First-principles data

otherwise bare Si(001)-(2×1), reaction F* + H* → HF(g) (recombinative desorption) at facing atoms of two dimer rows (Si-F and Ge-H), 2.36 nm² supercell by transition-state theory on r²SCAN+rVV10 (remark: this method missed its lab check on barriers; a bare dimer is flat rather than buckled in some state; a spin crossing wasn't calculated; a state with two lone dangling bonds may have a lower, spin-polarized form) → log10 of the rate constant of crossing the barrier in s⁻¹ (400 °C) -8.5, log10 of the rate constant of crossing the barrier in s⁻¹ (600 °C) -3.5, log10 of the rate constant of crossing the barrier in s⁻¹ (800 °C) -0.3, log10 of the rate constant of crossing the barrier in s⁻¹ (1000 °C) 1.9
reaction Ru(PhEt)(chd)(g) + 5/2 (CH3)3CNH2(g) → Ru(s) + 43/4 C2H4(g) + 5/2 HCN(g), PhEt: ethylbenzene, chd: 1,3-cyclohexadiene by CCSD(T) with measured sublimation enthalpies → reaction enthalpy at 298 K 10.37 eV
SiO2(101) (α-cristobalite, 4.9 single silanols/nm²), band of the Si-O stretch of O bonded to Hf and Si (mixed with the bend of OH bonded to Hf and Si; one mode per cell) at the reacting site after the step O-HfCl3* + N2H4 → O-HfCl2(NHNH2)* + HCl (earlier: HfCl4 binds at O-H and loses Cl as HCl), 1.6 nm² surface cell by DFT (PBEsol) (remark: not checked against measurements; another conformer than in r2SCAN+rVV10; the product may have lower forms) → infrared intensity (per cell, field normal to the surface) 140 km/mol
C (Fd-3m), O-vacancy complex, charge +1, spin 1/2, about Cs symmetry, nucleus: C with 4 C at 1.54 to 1.56 Å, 4.4 Å from the atom with the most spin by hybrid DFT (HSE06) (remark: may be spin-contaminated) → isotropic ¹³C hyperfine coupling a -20.2 MHz, axial ¹³C hyperfine coupling b (A∥ = a + 2b) -3.45 MHz, net spin on the atom (in its Voronoi cell) -0.028 electrons, net s spin on the atom (in its PAW sphere) -0.003 electrons, net p spin on the atom (in its PAW sphere) -0.018 electrons